We ran r2SCAN with half a core hole on an O atom (neighbours Zn at 1.93 Å (which has 3 O), Zn at 1.99 Å (4 O), Zn at 2.03 Å (4 O), Zn at 2.04 Å (4 O)) in amorphous indium gallium zinc oxide with an atomic ratio of In:Ga:Zn = 2:1:3 (undefected host, quenched structure no. 7, broadening width 1 eV, energies corrected to reproduce the experimental peak in ZnO) (remark: such values missed their lab check; a learned potential made the glass) and found that its X-ray absorption onset E_onset at the O K edge (0.25 Mb criterion) is 532.07 eV, its O K-edge XAS centroid (528–548 eV) is 538.54 eV, its E_peak (O K-edge XAS, peak 1 of 2) is 535.0 eV and its O K-edge XAS peak position (peak 2 of 2) is 537.2 eV.
When the mean spectrum of 8 random O atoms in amorphous Ga-Zn oxide (Ga:Zn = 1:2) (defect-free, quenched sample 5, 1 eV broadening, energy scale calibrated to ZnO's measured peak) is calculated with LAK with a full core hole on r2SCAN geometries (remark: such values missed their lab check; a learned potential made the glass), the X-ray absorption onset E_onset at the O K edge (0.25 Mb criterion) is 532.26 eV, the O K-edge XAS centroid (528–548 eV) is 538.59 eV and the photon energy at the only peak of the oxygen K-edge X-ray absorption spectrum is 534.4 eV.
We ran r2SCAN with half a core hole on the O atom (of those within 4 Å) whose 1s level changes most at an O vacancy (charge 0) in amorphous InGaZnO₄ quenched at 270 K/ps (remark: such values missed their lab check; a learned potential made the glass; some sites may ionize in a larger cell; some sites aren't minima in HSE06; some sites include a lasting rearrangement of the glass) and found that its O K-edge absorption onset averaged over the 3 sites bonded to 2 In and 2 Zn (0.25 Mb threshold, 1 eV broadening, calibrated to the measured ZnO peak) is 531.10 eV, its mean O K-edge NEXAFS onset of the 4 sites having 3 In as bonded neighbours (threshold of 0.25 Mb, spectra broadened by 1 eV and calibrated to the experimental peak of ZnO) is 530.75 eV, its photon energy at which the O K-edge absorption cross-section rises to 0.25 Mb (mean of the 3 sites where the absorber is bonded to 1 In, 1 Ga and 1 Zn, 1 eV broadening, calibrated on the experimental ZnO peak) is 531.03 eV, its mean O K-edge centroid energy for 32 sites (528–548 eV window, 1 eV broadening, calibrated against the experimental ZnO peak) is 538.67 eV, its O K-edge absorption centroid (528–548 eV, 1 eV broadening, calibrated to the measured ZnO peak, minimum over 32 sites) is 537.86 eV and its highest of 32 site-resolved oxygen K-edge absorption centroids (taken from 528 to 548 eV, spectra broadened by 1 eV and calibrated to the experimental ZnO peak) is 539.34 eV.
When an O atom (neighbours Ga at 2.01 Å (which has 6 O), In at 2.07 Å (6 O), In at 2.11 Å (6 O)) in amorphous oxide of In and Ga in the atomic ratio 2:1 (undefected host, quenched structure no. 3, broadening width 1 eV, energies corrected to reproduce the experimental peak in ZnO) is calculated with r2SCAN with a full core hole (remark: such values missed their lab check; a learned potential made the glass), the X-ray absorption onset E_onset at the O K edge (0.25 Mb criterion) is 531.18 eV, the O K-edge XAS centroid (528–548 eV) is 538.44 eV, the E_peak (O K-edge XAS, peak 1 of 2) is 533.4 eV and the O K-edge XAS peak position (peak 2 of 2) is 539.6 eV.
When an O atom (neighbours Ga at 1.88 Å (which has 4 O), Zn at 2.01 Å (4 O), Zn at 2.04 Å (4 O), Zn at 2.07 Å (4 O); 3.14 Å from the defect) at an O vacancy (charge +2; the missing O was bonded to 2 Ga and 1 Zn; nearest metals Ga at 3.0 Å, Zn at 3.0 Å, Ga at 3.0 Å, Ga at 3.0 Å and Ga at 3.7 Å) in amorphous oxide of Ga and Zn in the atomic ratio 1:1 (spectral broadening 1 eV, measured ZnO peak used as the energy calibration standard) is calculated with LAK with a full core hole on r2SCAN geometries (remark: such values missed their lab check; a learned potential made the glass; includes a lasting rearrangement of the glass), the X-ray absorption onset E_onset at the O K edge (0.25 Mb criterion) is 532.43 eV, the O K-edge XAS centroid (528–548 eV) is 538.43 eV, the E_peak (O K-edge XAS, peak 1 of 2) is 535.2 eV and the O K-edge XAS peak position (peak 2 of 2) is 541.1 eV.
We ran LAK with a full core hole on r2SCAN geometries on an O atom (neighbours Zn at 2.05 Å (which has 4 O), In at 2.19 Å (5 O), In at 2.22 Å (6 O), In at 2.30 Å (5 O), Zn at 2.33 Å (5 O)) in amorphous oxide of In and Zn in the atomic ratio 1:2 (undefected host, quenched structure no. 1, broadening width 1 eV, energies corrected to reproduce the experimental peak in ZnO) (remark: such values missed their lab check; a learned potential made the glass) and found that its X-ray absorption onset E_onset at the O K edge (0.25 Mb criterion) is 531.56 eV, its O K-edge XAS centroid (528–548 eV) is 538.52 eV, its E_peak (O K-edge XAS, peak 1 of 3) is 533.7 eV, its O K-edge XAS peak position (peak 2 of 3) is 539.1 eV and its O K-edge photoabsorption peak location (no. 3 of 3) is 541.0 eV.
When an O atom (neighbours In at 2.11 Å (which has 5 O), In at 2.16 Å (5 O), In at 2.19 Å (6 O), In at 2.31 Å (6 O); 2.42 Å from the defect) at an O vacancy (charge 0; the missing O was bonded to 4 In; nearest metals In at 2.0 Å, In at 2.0 Å, In at 2.5 Å, In at 2.6 Å and In at 3.3 Å) in amorphous In-Zn oxide (In:Zn = 2:1) (1 eV broadening, energy scale calibrated to ZnO's measured peak) is calculated with r2SCAN with half a core hole (remark: such values missed their lab check; a learned potential made the glass; it may ionize in a larger cell; includes a lasting rearrangement of the glass), the X-ray absorption onset E_onset at the O K edge (0.25 Mb criterion) is 531.09 eV, the O K-edge XAS centroid (528–548 eV) is 538.11 eV, the E_peak (O K-edge XAS, peak 1 of 3) is 533.0 eV, the O K-edge XAS peak position (peak 2 of 3) is 537.0 eV and the O K-edge photoabsorption peak location (no. 3 of 3) is 539.6 eV.
We ran r2SCAN with half a core hole on an O atom (neighbours Zn at 1.96 Å (which has 4 O), In at 2.06 Å (5 O), In at 2.10 Å (5 O); 2.63 Å from the defect) at an O vacancy (charge 0; the missing O was bonded to 2 Ga and 1 Zn; nearest metals Ga at 1.5 Å, Zn at 1.8 Å, In at 2.5 Å, Ga at 3.0 Å and Zn at 3.2 Å) in amorphous indium gallium zinc oxide with an atomic ratio of In:Ga:Zn = 2:3:1 (spectral broadening 1 eV, measured ZnO peak used as the energy calibration standard) (remark: such values missed their lab check; a learned potential made the glass) and found that its X-ray absorption onset E_onset at the O K edge (0.25 Mb criterion) is 530.81 eV, its O K-edge XAS centroid (528–548 eV) is 538.60 eV, its E_peak (O K-edge XAS, peak 1 of 3) is 533.7 eV, its O K-edge XAS peak position (peak 2 of 3) is 536.9 eV and its O K-edge photoabsorption peak location (no. 3 of 3) is 540.2 eV.